Compound & Symmetry & Case & Theory & Result & experiment \\
\hline
TaCo2Ag & P4/mmm & - & PBEsol & elastic stiffness constant C33 316.8 GPa; elastic stiffness constant C44 151.3 GPa; Hill-averaged Poisson ratio 0.297; speed of sound (longitudinal, polycrystalline) 5.407 km s⁻¹; transverse wave speed cT in a polycrystalline solid 2.904 km s⁻¹; ΘD (elastic) 409.4 K & - \\
AlBAs2 & R3m & -0.75% biaxial strain in the (0001) plane & PBEsol & elastic stiffness constant C33 234.4 GPa; elastic stiffness constant C44 51.06 GPa; E_strain 1.281 meV per atom; average of the two in-plane principal stresses (tension taken as positive) -1.486 GPa; Hill-averaged Poisson ratio 0.235; speed of sound (longitudinal, polycrystalline) 6.372 km s⁻¹ & - \\
boron nitride & P-6m2 & - & rev-vdW-DF2 & elastic stiffness constant C33 35.10 GPa; elastic stiffness constant C44 5.89 GPa; Hill-averaged Poisson ratio 0.220 & BN (cubic, F-43m): Poisson's ratio = 0.12 (polycrystal, 298 K) \\
ZrHfNb2N4 & P-6m2 & - & r2SCAN & elastic stiffness constant C33 600.2 GPa; elastic stiffness constant C44 140.5 GPa; Hill-averaged Poisson ratio 0.257; speed of sound (longitudinal, polycrystalline) 7.435 km s⁻¹; transverse wave speed cT in a polycrystalline solid 4.253 km s⁻¹; ΘD (elastic) 628.8 K & - \\
CuAu-ordered GaAlN2 & - & - & PBEsol & elastic stiffness constant C33 274.5 GPa; elastic stiffness constant C44 162.0 GPa; Hill-averaged Poisson ratio 0.261; empirically estimated Vickers hardness 16.79 GPa; speed of sound (longitudinal, polycrystalline) 8.523 km s⁻¹; transverse wave speed cT in a polycrystalline solid 4.845 km s⁻¹ & - \\
ScAlN2 & P3m1 & - & PBEsol & elastic stiffness constant C33 172.8 GPa; elastic stiffness constant C44 74.20 GPa; Hill-averaged Poisson ratio 0.330; speed of sound (longitudinal, polycrystalline) 8.503 km s⁻¹; transverse wave speed cT in a polycrystalline solid 4.287 km s⁻¹; ΘD (elastic) 621.3 K & - \\
KLaO2 & R-3m & - & BLYP & elastic stiffness constant C33 93.19 GPa; elastic stiffness constant C44 24.51 GPa; Hill-averaged Poisson ratio 0.256; speed of sound (longitudinal, polycrystalline) 5.100 km s⁻¹; transverse wave speed cT in a polycrystalline solid 2.920 km s⁻¹; ΘD (elastic) 358.3 K & - \\
O3-NaRhO2 & - & ε_biax = +3% in the (0001) plane & PBEsol & elastic stiffness constant C33 141.5 GPa; elastic stiffness constant C44 52.45 GPa; E_strain 17.70 meV per atom; average of the two in-plane principal stresses (tension taken as positive) 8.827 GPa; Hill-averaged Poisson ratio 0.235; speed of sound (longitudinal, polycrystalline) 5.870 km s⁻¹ & - \\